| Crystal | Case | Method | Remark | ⁶⁷Zn quadrupole coupling C_Q (eQV_zz/h) [MHz] |
|---|---|---|---|---|
| amorphous InGaZnO4 | Zn atom (bonded to 4 O; 3.42 Å from the defect) at an O vacancy (charge 0; the missing O was bonded to 1 In, 1 Ga and 2 Zn; nearest metals Zn at 1.5 Å, Ga at 2.0 Å, Zn at 2.3 Å, In at 2.9 Å and Ga at 3.3 Å) | LAK on r²SCAN geometries | such values missed their lab check; a learned potential made the glass; the sign means little, as η is near 1 | 17.5 |